At the PBE0-D3(BJ)/SMD//B3LYP-D4 level, H2O2/F⁻ oxidation of the Ge-H bond in the SiGe cluster model Ge(SiH3)3-H, in water (1 mol dm⁻³ preassociated etchant, 3 further water molecules treated explicitly, oxidation in one elementary step) (remark: this method missed its lab check) shows a Gibbs free energy of the reactant complex relative to the separated reactants at 25 °C of 20.4 kJ/mol, a TS free energy vs. isolated reactants (Ge-O and H-O made, Ge-H and O-O broken, with H transfer) at 25 °C of 125.4 kJ/mol and a Gibbs free energy of the product complex relative to the separated reactants at 25 °C of -320.6 kJ/mol.

According to LC-ωPBE-D3(BJ)/SMD//B3LYP-D4, the aqueous cleavage of the Si-N bond of Si(SiH3)3-NHSiH3 (a cluster model of silicon-rich nitride) by water (helped by H3PO4) (reactants plus 3 explicit H2O, etchant conc. 1 M, direct non-adduct route) (remark: this method missed its lab check) has a Gibbs free energy of the reactant complex relative to the separated reactants at 25 °C of 28.1 kJ/mol, a Gibbs free energy of the transition state (Si–O formation, Si–N cleavage and H transfer) relative to the separated reactants at 25 °C of 36.5 kJ/mol and a Gibbs free energy of the product complex relative to the separated reactants at 25 °C of -14.7 kJ/mol.

According to LC-ωPBE-D3(BJ)/SMD//B3LYP-D4, the aqueous cleavage of the Mo-O bond of MoO2(OH)-OMoO2OH (a cluster model of MoO3) by F⁻ (2 further explicit waters, etchant at 1 mol/L, a path on which the metal first binds the new group) (remark: this method missed its lab check; includes the metal's uptake of water; the metal may hold too few waters; forms with a further bridge, which can be much lower, were left out) has a Gibbs free energy of the reactant complex relative to the separated reactants at 25 °C of -28.3 kJ/mol, a ΔG at 25 °C from the separated reactants to the first transition state (Mo–F bond formation with hydrogen transfer) of -17.8 kJ/mol, a Gibbs free energy of the intermediate (bond intact, new non-water ligand on the metal) relative to the separated reactants at 25 °C of -56.1 kJ/mol, a ΔG(separated reactants → TS2) for Mo–O bond cleavage with transfer of hydrogen at 25 °C of -14.4 kJ/mol and a Gibbs free energy of the product complex relative to the separated reactants at 25 °C of -28.9 kJ/mol.

At the ωB97M-V/C-PCM//B3LYP-D4 level, the aqueous cleavage of the Ge-Si bond of Ge(SiH3)(OH)2-SiH3 (a cluster model of SiGe) by HF (no further explicit waters, etchant at 1 mol/L, direct path with no adduct) (remark: this method missed its lab check) shows a Gibbs free energy of the reactant complex relative to the separated reactants at 25 °C of -2.4 kJ/mol, a Gibbs free energy of the transition state (Ge–F formation, Ge–Si cleavage and H transfer) relative to the separated reactants at 25 °C of 176.6 kJ/mol and a Gibbs free energy of the product complex relative to the separated reactants at 25 °C of -46.2 kJ/mol.

According to ωB97M-V/C-PCM//B3LYP-D4, HF-mediated Si–N bond cleavage in the Si(NH2)3-NH2 cluster model of SiN_x in water (1 M etchant, 4 more waters treated explicitly, associative channel) (remark: this method missed its lab check) has a Gibbs free energy of the reactant complex relative to the separated reactants at 25 °C of 10.7 kJ/mol, a relative Gibbs energy of TS1 (Si-F formation, 25 °C, separated reactants taken as zero) of 23.1 kJ/mol, a ΔGIM relative to the sum of the isolated reactants (adduct intermediate, T = 25 °C) of -34.9 kJ/mol, a G_rel(TS2) at 25 °C (Si–N bond rupture, isolated reactants = 0) of -16.2 kJ/mol and a Gibbs free energy of the product complex relative to the separated reactants at 25 °C of -85.9 kJ/mol.

According to LC-ωPBE-D3(BJ)/SMD//B3LYP-D4, Cl⁻ attack on an In(OH)2(H2O)-OIn(OH)2(H2O) cluster representing In2O3 with In–O bond rupture in aqueous medium (plus 3 explicit H2O, etchant conc. 1 M, route beginning with attachment of the incoming group to the metal) (remark: this method missed its lab check; includes the metal's uptake of water; the metal may hold too few waters; forms with a further bridge, which can be much lower, were left out) has a Gibbs free energy of the reactant complex relative to the separated reactants at 25 °C of -36.6 kJ/mol, a relative Gibbs energy of TS1 (In-Cl formation, 25 °C, separated reactants taken as zero) of -24.6 kJ/mol, a Gibbs free energy of the intermediate (bond intact, new non-water ligand on the metal) relative to the separated reactants at 25 °C of -54.0 kJ/mol and a G_rel(TS2) at 25 °C (In–O bond rupture, isolated reactants = 0) of -12.7 kJ/mol.

According to ωB97M-V/SMD//B3LYP-D4, the aqueous oxidation of the Ge-Ge bond of Ge(OGeH3)(GeH3)2-GeH3 (a cluster model of germanium under its native oxide) by H2O2 (one-step oxidation pathway at c_etchant = 1 M, model with 3 additional explicit H₂O) (remark: this method missed its lab check) has a Gibbs free energy of the reactant complex relative to the separated reactants at 25 °C of 17.9 kJ/mol, a GTS − G_reactants (separated reactants) for making 2 Ge-O bonds and breaking Ge-Ge and O-O, at 25 °C of 148.4 kJ/mol and a Gibbs free energy of the product complex relative to the separated reactants at 25 °C of -352.0 kJ/mol.

According to PBE0-D3(BJ)/SMD//B3LYP-D4, water-induced Ge–O bond scission in the SiGe-oxide model cluster Ge(OH)F2-OSiH3 in aqueous media (microsolvated by 3 additional waters, in pure water, associative channel) (remark: this method missed its lab check) has a Gibbs free energy of the reactant complex relative to the separated reactants at 25 °C of 12.2 kJ/mol, a relative free energy ΔG of the adduct IM1 at 25 °C (separated reactants taken as zero) of -8.4 kJ/mol, a ΔG of TS2 vs. separated reactants (Ge–O formation, 25 °C) of 11.0 kJ/mol, a second-intermediate free energy referenced to the free reactants (adduct, 25 °C) of 2.2 kJ/mol, a ΔG(INT3, adduct) vs. separated reactants at 25 °C of 18.8 kJ/mol and a relative Gibbs energy of intermediate 4 (adduct, 25 °C, separated reactants taken as zero) of 17.1 kJ/mol.

According to ωB97M-V/C-PCM//B3LYP-D4, the aqueous-phase H2O2 oxidation of the Si(SiH3)F2-SiH3 cluster model of Si at its Si-Si bond (+1 explicit H2O, [etchant] = 1 M, multi-step oxidation mechanism) (remark: this method missed its lab check) has a Gibbs free energy of the reactant complex relative to the separated reactants at 25 °C of 24.1 kJ/mol, a relative Gibbs energy of TS1 (Si-O formation, 25 °C, separated reactants taken as zero) of 78.8 kJ/mol, a relative free energy ΔG of the adduct IM1 at 25 °C (separated reactants taken as zero) of 72.0 kJ/mol, a ΔG‡(TS2, H transfer) measured from the separated reactants at 25 °C of 117.1 kJ/mol, a second-intermediate free energy referenced to the free reactants (adduct, 25 °C) of 87.0 kJ/mol and a Gibbs free energy of the product complex relative to the separated reactants at 25 °C of -535.7 kJ/mol.

At the r²SCAN-D4/SMD//B3LYP-D4 level, the aqueous oxidation of the Si-Si bond of SiH-Si at a corner of a ten-atom cage cut from silicon and capped with H, as on a (111) face (a cluster model of silicon) by H2SO5 (1 mol dm⁻³ preassociated etchant, 3 further water molecules treated explicitly, oxidation in one elementary step) (remark: this method missed its lab check) shows a Gibbs free energy of the reactant complex relative to the separated reactants at 25 °C of 32.0 kJ/mol, a transition-state Gibbs free energy relative to separated reactants, formation of 2 Si-O bonds with Si-Si and O-O cleavage and 2 H transfers at 25 °C of 96.0 kJ/mol and a Gibbs free energy of the product complex relative to the separated reactants at 25 °C of -422.2 kJ/mol.

At the LC-ωPBE-D3(BJ)/SMD//B3LYP-D4 level, the aqueous oxidation of the Si-Ge bond of Si(GeH3)(OH)2-GeH3 (a cluster model of SiGe) by H2O2 (6 further explicit waters, etchant at 1 mol/L, multistep oxidation) (remark: this method missed its lab check) shows a Gibbs free energy of the reactant complex relative to the separated reactants at 25 °C of 15.0 kJ/mol, a ΔG at 25 °C from the separated reactants to the first transition state (Si–O bond formation with hydrogen transfer) of 74.9 kJ/mol, a ΔGIM relative to the sum of the isolated reactants (adduct intermediate, T = 25 °C) of 69.3 kJ/mol, a G(TS2) − G(separated reactants), Ge–O forms, Si–Ge breaks, O–O breaks, 2 H transfers, 25 °C of 101.4 kJ/mol and a Gibbs free energy of the product complex relative to the separated reactants at 25 °C of -449.7 kJ/mol.

According to ωB97M-V/SMD//B3LYP-D4, aqueous acid attack by H3O⁺ on cluster-modeled SiGe (SiH2(OH)-GeH3) with hydrolytic Si-Ge bond rupture (reactants plus 3 explicit H2O, etchant conc. 1 M, direct non-adduct route) (remark: this method missed its lab check; probably too high, as the hydronium must stay beside the bond) has a Gibbs free energy of the reactant complex relative to the separated reactants at 25 °C of 31.1 kJ/mol, a ΔG_TS1 vs. isolated reactants (Si-O forms, Si-Ge breaks, H transfer, 25 °C) of 129.7 kJ/mol, a relative Gibbs energy ΔG of the intermediate (bond cleaved, incoming group bound to the central atom, 25 °C, separated reactants as zero) of 114.2 kJ/mol and a Gibbs free energy of the product complex relative to the separated reactants at 25 °C of -49.6 kJ/mol.